LAK on r2SCAN geometries run on amorphous InZnO_x (In/Zn = 5/1), O atom (of a hydroxyl; neighbours In at 2.11 Å (which has 6 O), In at 2.25 Å (5 O), In at 2.26 Å (6 O); H at 0.982 Å; 0.98 Å from the defect) at interstitial H (charge -1; as a hydroxyl; nearest metals Zn at 2.2 Å, In at 2.3 Å, In at 2.6 Å, In at 2.8 Å and In at 3.4 Å) (remark: such values missed their lab check; a learned potential made the glass; it may ionize in a larger cell; metals trap two of the electrons, and in HSE06 such forms are almost never as stable as charge +1) finished: ¹⁷O quadrupolar coupling constant C_Q = -5.41 MHz, electric field gradient asymmetry parameter = 0.44
HSE06 on r2SCAN geometries run on amorphous indium gallium zinc oxide with an atomic ratio of In:Ga:Zn = 1:4:1, O atom (bonded to 1 In and 2 Ga; 3.14 Å from the defect) at an O vacancy (charge +2; the missing O was bonded to 1 In and 3 Ga; nearest metals Ga at 2.1 Å, Ga at 2.2 Å, Ga at 2.3 Å, In at 2.5 Å and Ga at 3.1 Å) (remark: such values missed their lab check; a learned potential made the glass; includes a lasting rearrangement of the glass) finished: ¹⁷O quadrupolar coupling constant C_Q = 5.44 MHz
DFT (r2SCAN) run on amorphous indium gallium zinc oxide with an atomic ratio of In:Ga:Zn = 3:2:1, O atom (bonded to 3 In and 1 Zn; 2.80 Å from the defect) at an O vacancy holding two H (charge 0; as two H on metals; the missing O was bonded to 2 In, 1 Ga and 1 Zn; nearest metals Zn at 1.7 Å, Ga at 2.0 Å, In at 2.8 Å, In at 2.8 Å and In at 3.2 Å) (remark: such values missed their lab check; a learned potential made the glass; includes a lasting rearrangement of the glass; the sign means little, as η is near 1) finished: ¹⁷O quadrupolar coupling constant C_Q = 1.89 MHz, electric field gradient asymmetry parameter = 0.94
LAK on r2SCAN geometries run on amorphous indium gallium zinc oxide with an atomic ratio of In:Ga:Zn = 2:3:1, O atom (bonded to 2 In and 2 Zn; 3.04 Å from the defect) at an O vacancy (charge +2; the missing O was bonded to 1 In and 2 Ga; nearest metals Ga at 2.3 Å, Ga at 2.4 Å, In at 2.6 Å, Zn at 2.8 Å and Ga at 3.1 Å) (remark: such values missed their lab check; a learned potential made the glass; includes a lasting rearrangement of the glass) finished: ¹⁷O quadrupolar coupling constant C_Q = 1.40 MHz
LAK on r2SCAN geometries run on amorphous indium gallium zinc oxide with an atomic ratio of In:Ga:Zn = 1:2:1, O atom (bonded to 1 In, 2 Ga and 1 Zn at 1.86 to 2.35 Å), quenched structure 8, no defects (remark: such values missed their lab check; a learned potential made the glass) finished: ¹⁷O quadrupolar coupling constant C_Q = 1.91 MHz
DFT (r2SCAN) run on amorphous In-Ga oxide (In:Ga = 3:1), O atom (bonded to 4 In; 2.57 Å from the defect) at an O vacancy (charge +2; the missing O was bonded to 3 In and 1 Ga; nearest metals In at 1.9 Å, In at 2.2 Å, Ga at 2.4 Å, In at 2.6 Å and In at 3.3 Å) (remark: such values missed their lab check; a learned potential made the glass) finished: ¹⁷O quadrupolar coupling constant C_Q = 2.87 MHz, electric field gradient asymmetry parameter = 0.41
LAK on r2SCAN geometries run on amorphous GaZnO_x (Ga/Zn = 2/1), O atom (bonded to 3 Ga; 2.81 Å from the defect) at an O vacancy (charge 0; the missing O was bonded to 2 Ga and 1 Zn; nearest metals Zn at 1.6 Å, Ga at 1.7 Å, Ga at 2.4 Å, Ga at 3.1 Å and Ga at 3.2 Å) (remark: such values missed their lab check; a learned potential made the glass) finished: ¹⁷O quadrupolar coupling constant C_Q = 5.33 MHz
r2SCAN with semicore states run on amorphous InGaO_x (In/Ga = 1/5), O atom (bonded to 1 In and 2 Ga at 1.84 to 2.10 Å), quenched structure 4, no defects (remark: such values missed their lab check; a learned potential made the glass) finished: ¹⁷O quadrupolar coupling constant C_Q = 4.52 MHz
DFT (r2SCAN) run on amorphous indium gallium zinc oxide with an atomic ratio of In:Ga:Zn = 1:3:6, O atom (bonded to 1 In, 1 Ga and 1 Zn; 2.73 Å from the defect) at an O vacancy holding one H (charge -1; as H on metal; the missing O was bonded to 1 In, 1 Ga and 2 Zn; nearest metals Zn at 1.6 Å, Zn at 1.8 Å, Ga at 2.2 Å, In at 2.3 Å and Zn at 2.6 Å) (remark: such values missed their lab check; a learned potential made the glass; it may ionize in a larger cell; metals trap two of the electrons, and in HSE06 such forms are almost never as stable as charge +1) finished: ¹⁷O quadrupolar coupling constant C_Q = 5.65 MHz, electric field gradient asymmetry parameter = 0.16
LAK on r2SCAN geometries run on amorphous InZnO_x (In/Zn = 2/1), O atom (bonded to 3 In at 2.09 to 2.11 Å), quenched structure 4, no defects (remark: such values missed their lab check; a learned potential made the glass) finished: ¹⁷O quadrupolar coupling constant C_Q = 4.14 MHz
HSE06 on r2SCAN geometries run on amorphous Ga2O3, O atom (bonded to 3 Ga; 1.81 Å from the defect) at interstitial H (charge +1; as a hydroxyl; nearest metals Ga at 2.4 Å, Ga at 2.5 Å, Ga at 2.8 Å, Ga at 3.0 Å and Ga at 3.1 Å) (remark: such values missed their lab check; a learned potential made the glass; includes a lasting rearrangement of the glass) finished: ¹⁷O quadrupolar coupling constant C_Q = -4.57 MHz
r2SCAN with semicore states run on amorphous GaZnO_x (Ga/Zn = 5/1), O atom (bonded to 3 Ga and 1 Zn at 1.85 to 2.19 Å), quenched structure 8, no defects (remark: such values missed their lab check; a learned potential made the glass; the sign means little, as η is near 1) finished: ¹⁷O quadrupolar coupling constant C_Q = 1.88 MHz
HSE06 on r2SCAN geometries run on am-InGaZnO4, O atom (neighbours Ga at 1.87 Å (which has 4 O), Zn at 1.95 Å (4 O), Zn at 2.24 Å (5 O), In at 2.26 Å (6 O); 2.58 Å from the defect) at an O vacancy (charge +2; the missing O was bonded to 1 In, 1 Ga and 2 Zn; nearest metals Zn at 2.2 Å, Zn at 2.4 Å, Ga at 2.5 Å, In at 2.6 Å and Ga at 3.5 Å) (remark: such values missed their lab check; a learned potential made the glass) finished: ¹⁷O quadrupolar coupling constant C_Q = -1.75 MHz, electric field gradient asymmetry parameter = 0.60
r2SCAN with semicore states run on amorphous InZnO_x (In/Zn = 1/2), O atom (bonded to 1 In and 3 Zn at 1.95 to 2.15 Å), quenched structure 6, no defects (remark: such values missed their lab check; a learned potential made the glass) finished: ¹⁷O quadrupolar coupling constant C_Q = -2.34 MHz
LAK on r2SCAN geometries run on amorphous InZnO_x (In/Zn = 1/3), O atom (bonded to 1 In and 3 Zn; to 4 Zn without the defect; 3.24 Å from the defect) at interstitial H (charge -1; as a hydroxyl; nearest metals Zn at 2.2 Å, Zn at 2.4 Å, Zn at 2.5 Å, Zn at 2.5 Å and Zn at 2.6 Å) (remark: such values missed their lab check; a learned potential made the glass; it may ionize in a larger cell; metals trap two of the electrons, and in HSE06 such forms are almost never as stable as charge +1; the sign means little, as η is near 1) finished: ¹⁷O quadrupolar coupling constant C_Q = 2.06 MHz
HSE06 on r2SCAN geometries run on amorphous indium gallium zinc oxide with an atomic ratio of In:Ga:Zn = 10:1:1, O atom (bonded to 4 In; 2.92 Å from the defect) at an O vacancy (charge +2; the missing O was bonded to 4 In; nearest metals In at 2.2 Å, In at 2.4 Å, In at 2.7 Å, In at 2.8 Å and In at 3.5 Å) (remark: such values missed their lab check; a learned potential made the glass; the sign means little, as η is near 1) finished: ¹⁷O quadrupolar coupling constant C_Q = 2.43 MHz
DFT (r2SCAN) run on amorphous indium gallium zinc oxide with an atomic ratio of In:Ga:Zn = 3:1:2, O atom (bonded to 2 In and 2 Zn; 3.37 Å from the defect) at an O vacancy (charge 0; the missing O was bonded to 3 In; nearest metals In at 1.9 Å, In at 1.9 Å, In at 2.3 Å, Zn at 3.5 Å and Zn at 3.5 Å) (remark: such values missed their lab check; a learned potential made the glass) finished: ¹⁷O quadrupolar coupling constant C_Q = -2.04 MHz, electric field gradient asymmetry parameter = 0.47
DFT (r2SCAN) run on amorphous Ga-Zn oxide (Ga:Zn = 1:5), O atom (bonded to 1 Ga and 2 Zn; 2.75 Å from the defect) at interstitial H (charge -1; as a hydroxyl; nearest metals Zn at 2.4 Å, Ga at 2.4 Å, Zn at 2.5 Å, Zn at 2.7 Å and Zn at 2.7 Å) (remark: such values missed their lab check; a learned potential made the glass; metals trap two of the electrons, and in HSE06 such forms are almost never as stable as charge +1; includes a lasting rearrangement of the glass; the sign means little, as η is near 1) finished: ¹⁷O quadrupolar coupling constant C_Q = -5.21 MHz, electric field gradient asymmetry parameter = 0.94
DFT (r2SCAN) run on amorphous indium gallium zinc oxide with an atomic ratio of In:Ga:Zn = 3:1:1, O atom (bonded to 1 In, 1 Ga and 1 Zn; 2.92 Å from the defect) at an O vacancy with one H 3.9 Å away (charge +1; as H on metal; the missing O was bonded to 1 In and 3 Zn; the metals nearest to the vacant site are Zn at 2.0 Å, Zn at 2.1 Å, Zn at 2.4 Å, In at 2.5 Å and In at 3.0 Å) (remark: such values missed their lab check; a learned potential made the glass) finished: ¹⁷O quadrupolar coupling constant C_Q = 4.61 MHz, electric field gradient asymmetry parameter = 0.42
LAK on r2SCAN geometries run on amorphous In-Ga oxide (In:Ga = 1:2), O atom (bonded to 1 In and 2 Ga; 2.75 Å from the defect) at an O vacancy holding one H (charge -1; as H on metal; the missing O was bonded to 2 Ga; nearest metals Ga at 1.4 Å, Ga at 1.7 Å, Ga at 2.6 Å, In at 2.9 Å and In at 3.5 Å) (remark: such values missed their lab check; a learned potential made the glass; metals trap two of the electrons, and in HSE06 such forms are almost never as stable as charge +1) finished: ¹⁷O quadrupolar coupling constant C_Q = 4.99 MHz
LAK on r2SCAN geometries run on amorphous InZnO_x (In/Zn = 1/1), O atom (bonded to 2 In and 2 Zn at 2.04 to 2.21 Å), quenched structure 7, no defects (remark: such values missed their lab check; a learned potential made the glass) finished: ¹⁷O quadrupolar coupling constant C_Q = -3.27 MHz
LAK on r2SCAN geometries run on amorphous GaZnO_x (Ga/Zn = 1/2), O atom (bonded to 1 Ga and 3 Zn at 1.87 to 2.45 Å), quenched structure 5, no defects (remark: such values missed their lab check; a learned potential made the glass) finished: ¹⁷O quadrupolar coupling constant C_Q = 2.65 MHz
LAK on r2SCAN geometries run on amorphous In-Ga-Zn oxide (In:Ga:Zn = 2:1:2), O atom (neighbours Ga at 1.85 Å (which has 4 O), Ga at 1.85 Å (4 O), In at 2.31 Å (5 O); 2.44 Å from the defect) at an O vacancy (charge 0; the missing O was bonded to 2 In and 2 Ga; nearest metals In at 1.9 Å, Ga at 2.1 Å, Ga at 2.2 Å, In at 2.4 Å and Zn at 2.9 Å) (remark: such values missed their lab check; a learned potential made the glass; it may ionize in a larger cell) finished: ¹⁷O quadrupolar coupling constant C_Q = 4.89 MHz, electric field gradient asymmetry parameter = 0.52
LAK on r2SCAN geometries run on amorphous indium gallium zinc oxide with an atomic ratio of In:Ga:Zn = 5:1:6, O atom (bonded to 2 In and 3 Zn; 2.76 Å from the defect) at an O vacancy holding one H (charge -1; as H on metal; the missing O was bonded to 1 In and 2 Zn; nearest metals Zn at 1.9 Å, Zn at 2.0 Å, In at 2.4 Å, In at 2.7 Å and Zn at 2.8 Å) (remark: such values missed their lab check; a learned potential made the glass; metals trap two of the electrons, and in HSE06 such forms are almost never as stable as charge +1) finished: ¹⁷O quadrupolar coupling constant C_Q = 2.68 MHz
DFT (r2SCAN) run on amorphous InGaO_x (In/Ga = 1/1), O atom (bonded to 1 In and 2 Ga; 2.77 Å from the defect) at an O vacancy with one H 2.1 Å away (charge -1; as H on metal; the missing O was bonded to 1 In and 2 Ga; the metals nearest to the vacant site are Ga at 1.4 Å, In at 1.7 Å, Ga at 2.5 Å, Ga at 3.4 Å and Ga at 3.4 Å) (remark: such values missed their lab check; a learned potential made the glass; the structure isn't a minimum in HSE06; metals trap two of the electrons, and in HSE06 such forms are almost never as stable as charge +1) finished: ¹⁷O quadrupolar coupling constant C_Q = 5.79 MHz, electric field gradient asymmetry parameter = 0.28
HSE06 on r2SCAN geometries run on amorphous In-Ga-Zn oxide (In:Ga:Zn = 4:1:1), O atom (bonded to 3 In; 2.84 Å from the defect) at an O vacancy (charge 0; the missing O was bonded to 4 In; nearest metals In at 1.6 Å, In at 1.9 Å, In at 2.0 Å, In at 2.7 Å and In at 3.6 Å) (remark: such values missed their lab check; a learned potential made the glass) finished: ¹⁷O quadrupolar coupling constant C_Q = 4.48 MHz
DFT (r2SCAN) run on amorphous GaZnO_x (Ga/Zn = 1/1), O atom (bonded to 1 Ga and 3 Zn; 2.68 Å from the defect) at an O vacancy holding one H (charge +1; as H on metal; the missing O was bonded to 2 Ga and 1 Zn; nearest metals Ga at 1.6 Å, Ga at 2.0 Å, Zn at 2.5 Å, Zn at 3.1 Å and Zn at 3.3 Å) (remark: such values missed their lab check; a learned potential made the glass; the sign means little, as η is near 1) finished: ¹⁷O quadrupolar coupling constant C_Q = 2.51 MHz, electric field gradient asymmetry parameter = 0.97
HSE06 on r2SCAN geometries run on amorphous InZnO_x (In/Zn = 1/5), O atom (bonded to 1 In and 3 Zn; 3.03 Å from the defect) at an O vacancy (charge +2; the missing O was bonded to 2 In and 2 Zn; nearest metals In at 2.2 Å, Zn at 2.2 Å, In at 2.4 Å, Zn at 2.5 Å and Zn at 3.2 Å) (remark: such values missed their lab check; a learned potential made the glass; the structure isn't a minimum in HSE06) finished: ¹⁷O quadrupolar coupling constant C_Q = -1.69 MHz
LAK on r2SCAN geometries run on amorphous indium gallium zinc oxide with an atomic ratio of In:Ga:Zn = 1:1:2, O atom (bonded to 1 In, 1 Ga and 1 Zn at 1.82 to 2.10 Å), quenched structure 7, no defects (remark: such values missed their lab check; a learned potential made the glass) finished: ¹⁷O quadrupolar coupling constant C_Q = 4.13 MHz
LAK on r2SCAN geometries run on amorphous InGaO_x (In/Ga = 2/1), O atom (bonded to 3 In and 1 Ga; 3.96 Å from the defect) at interstitial H (charge +1; as a hydroxyl; nearest metals Ga at 2.4 Å, In at 2.6 Å, Ga at 2.8 Å, Ga at 2.9 Å and In at 3.0 Å) (remark: such values missed their lab check; a learned potential made the glass; the sign means little, as η is near 1) finished: ¹⁷O quadrupolar coupling constant C_Q = -1.87 MHz